Computed values

B substituting for Si at the metastable form of the coincidence interface of Si-terminated NiSi2(111) with N-terminated TiN(111), most stable site, one solute atom per 0.88 nm², matched at 7:12 surface cells, rotated by 10.9°, TiN strained by -2.8% and -2.8% / DFT (r2SCAN) (remark: an idealized interface, with no sites tried inside the TiN; the clean interface may be only metastable) / shortest B-N distance from the solute: 1.49 Å / shortest B-Ni distance from the solute: 1.97 Å / Bader charge of the B solute: 1.43 e / Voronoi volume of the B solute: 9.2 Å³
B substituting for Si at the coincidence interface of tetragonal MoSi2(110) with N-terminated wurtzite AlN(000-1), most stable site, one solute atom per 0.71 nm², matched at 4:9 surface cells, rotated by 0.1°, AlN strained by -2.8% and -3.1% / DFT (r2SCAN) (remark: an idealized interface, with no sites tried inside the AlN) / shortest B-N distance from the solute: 1.43 Å / Bader charge of the B solute: 0.58 e / Voronoi volume of the B solute: 13.6 Å³